SrCaGa4O8 (Imm2) by r2SCAN => max. principal κ_L (300 K, BTE, r2SCAN) 1.67 W/m·K
ordered In1.5Ga0.5O3 (R-3) by r2SCAN => max. principal κ_L (300 K, BTE, r2SCAN) 12.47 W/m·K
Ag2BeSnTe4 (I-4), temperature: 300 by r2SCAN => max. principal κ_L (300 K, BTE, r2SCAN) 1.80 W/m·K, isotropic average of the lattice thermal conductivity tensor at 300 K without isotopic disorder (phonon Boltzmann equation, r2SCAN meta-GGA) 1.77 W/m·K, fractional four-phonon contribution to the inverse lifetime of heat-carrying phonons at 300 K from Boltzmann transport theory at the r2SCAN level 21.1 %, phonon mean free path at which the normalized cumulative κ_L reaches 0.5 (BTE with r2SCAN, T = 300 K) 87.9 nm, aa component of the lattice thermal conductivity tensor at 300 K (BTE with r2SCAN force constants) 1.80 W/m·K, phonon thermal conductivity along b at 300 K from r²SCAN Boltzmann transport calculations 1.80 W/m·K
Mg3WN4 (Pmn21) by r2SCAN => max. principal κ_L (300 K, BTE, r2SCAN) 41.81 W/m·K
La2ReO5 (I4/m) by r2SCAN => max. principal κ_L (300 K, BTE, r2SCAN) 6.25 W/m·K
MgSn2O3 (Pnma) by r2SCAN => max. principal κ_L (300 K, BTE, r2SCAN) 6.33 W/m·K
ordered ZnSe0.75S0.25 (I-42m), temperature: 300 by r2SCAN+rVV10 => max. principal κ_L (300 K, BTE, r2SCAN) 18.33 W/m·K, isotropic average of the lattice thermal conductivity tensor at 300 K without isotopic disorder (phonon Boltzmann equation, r2SCAN meta-GGA) 18.23 W/m·K, fractional four-phonon contribution to the inverse lifetime of heat-carrying phonons at 300 K from Boltzmann transport theory at the r2SCAN level 15.0 %, phonon mean free path at which the normalized cumulative κ_L reaches 0.5 (BTE with r2SCAN, T = 300 K) 294.0 nm, aa component of the lattice thermal conductivity tensor at 300 K (BTE with r2SCAN force constants) 17.10 W/m·K, phonon thermal conductivity along b at 300 K from r²SCAN Boltzmann transport calculations 17.10 W/m·K
K3BAs2 (C2/c) by r2SCAN => max. principal κ_L (300 K, BTE, r2SCAN) 0.85 W/m·K, r2SCAN gain in phonon thermal conductivity at 300 K with all elements monoisotopic 0.8 %
Ca4Bi2O9 (P-3c1) by r2SCAN => max. principal κ_L (300 K, BTE, r2SCAN) 6.05 W/m·K
Li2SnS3 (Cc) by r2SCAN => max. principal κ_L (300 K, BTE, r2SCAN) 8.08 W/m·K
YWN2 (P-1), temperature: 300 by r2SCAN => max. principal κ_L (300 K, BTE, r2SCAN) 16.22 W/m·K, isotropic average of the lattice thermal conductivity tensor at 300 K without isotopic disorder (phonon Boltzmann equation, r2SCAN meta-GGA) 13.84 W/m·K, fractional four-phonon contribution to the inverse lifetime of heat-carrying phonons at 300 K from Boltzmann transport theory at the r2SCAN level 3.0 %, phonon mean free path at which the normalized cumulative κ_L reaches 0.5 (BTE with r2SCAN, T = 300 K) 45.0 nm, aa component of the lattice thermal conductivity tensor at 300 K (BTE with r2SCAN force constants) 16.21 W/m·K, phonon thermal conductivity along b at 300 K from r²SCAN Boltzmann transport calculations 13.19 W/m·K
HfGeO4 (I41/amd), temperature: 300 by r2SCAN => max. principal κ_L (300 K, BTE, r2SCAN) 14.37 W/m·K, isotropic average of the lattice thermal conductivity tensor at 300 K without isotopic disorder (phonon Boltzmann equation, r2SCAN meta-GGA) 13.07 W/m·K, fractional four-phonon contribution to the inverse lifetime of heat-carrying phonons at 300 K from Boltzmann transport theory at the r2SCAN level 4.0 %, phonon mean free path at which the normalized cumulative κ_L reaches 0.5 (BTE with r2SCAN, T = 300 K) 49.6 nm, aa component of the lattice thermal conductivity tensor at 300 K (BTE with r2SCAN force constants) 12.27 W/m·K, phonon thermal conductivity along b at 300 K from r²SCAN Boltzmann transport calculations 12.27 W/m·K
YPtSb (F-43m) by r2SCAN => max. principal κ_L (300 K, BTE, r2SCAN) 4.18 W/m·K
Sr4SiAs4 (P-43n) by r2SCAN+rVV10 => max. principal κ_L (300 K, BTE, r2SCAN) 2.24 W/m·K
CaAg2GeS4 (P-42m) by r2SCAN => max. principal κ_L (300 K, BTE, r2SCAN) 0.79 W/m·K
Ge3TeSe2 (P3m1) by r2SCAN+rVV10 => max. principal κ_L (300 K, BTE, r2SCAN) 2.55 W/m·K
chalcopyrite CuGaTe2 by r2SCAN+rVV10 => max. principal κ_L (300 K, BTE, r2SCAN) 13.16 W/m·K, relative increase in κ_ph at T = 300 K with all elements monoisotopic (r²SCAN including dispersion forces) 2.08 %
ordered Mg0.25Hg0.25Cd0.5S (I-42m) by r2SCAN+rVV10 => max. principal κ_L (300 K, BTE, r2SCAN) 2.10 W/m·K
BaY2O4 (Pnma) by r2SCAN => max. principal κ_L (300 K, BTE, r2SCAN) 8.62 W/m·K
Ga2SiSe (I-42d) by r2SCAN+rVV10 => max. principal κ_L (300 K, BTE, r2SCAN) 13.00 W/m·K
Ba2Cu2ThTe5 (C2/m) by r2SCAN+rVV10 => max. principal κ_L (300 K, BTE, r2SCAN) 2.06 W/m·K
GeSiO4 (I-4) by r2SCAN => max. principal κ_L (300 K, BTE, r2SCAN) 13.17 W/m·K
CdSnP2 chalcopyrite by r2SCAN+rVV10 => max. principal κ_L (300 K, BTE, r2SCAN) 17.03 W/m·K
BaSr2AlO4F (I4/mcm) by r2SCAN => max. principal κ_L (300 K, BTE, r2SCAN) 3.51 W/m·K, isotropic average of the lattice thermal conductivity tensor at 300 K without isotopic disorder (phonon Boltzmann equation, r2SCAN meta-GGA) 3.46 W/m·K, fractional four-phonon contribution to the inverse lifetime of heat-carrying phonons at 300 K from Boltzmann transport theory at the r2SCAN level 9.0 %, phonon mean free path at which the normalized cumulative κ_L reaches 0.5 (BTE with r2SCAN, T = 300 K) 15.4 nm, aa component of the lattice thermal conductivity tensor at 300 K (BTE with r2SCAN force constants) 3.42 W/m·K, phonon thermal conductivity along b at 300 K from r²SCAN Boltzmann transport calculations 3.42 W/m·K
spinel MgIn2S4 by r2SCAN+rVV10 => max. principal κ_L (300 K, BTE, r2SCAN) 7.03 W/m·K
Ca2(O2)F2 (C2/m) by r2SCAN => max. principal κ_L (300 K, BTE, r2SCAN) 10.51 W/m·K
Na6SrBr8 (Fm-3m) by r2SCAN => max. principal κ_L (300 K, BTE, r2SCAN) 0.97 W/m·K
LaPS (Pnma) by r2SCAN => max. principal κ_L (300 K, BTE, r2SCAN) 7.42 W/m·K
CaCuAs (Pnma) by r2SCAN => max. principal κ_L (300 K, BTE, r2SCAN) 0.95 W/m·K
Mg2ZrO4 (P4122) by r2SCAN => max. principal κ_L (300 K, BTE, r2SCAN) 11.51 W/m·K
Ba4ZrO6 (R-3c) by r2SCAN => max. principal κ_L (300 K, BTE, r2SCAN) 2.67 W/m·K
Cu2AlBSe4 (I-4) by r2SCAN+rVV10 => max. principal κ_L (300 K, BTE, r2SCAN) 5.74 W/m·K